DFT results

DFT (r2SCAN) predicts that La₂RuGa (P2₁/m, #11) has a calculated E_g of 0.0 eV.
r²SCAN+rVV10 gives Li₂PbCeCl₈ (P1̄, #2) a calculated E_g of 1.0 eV.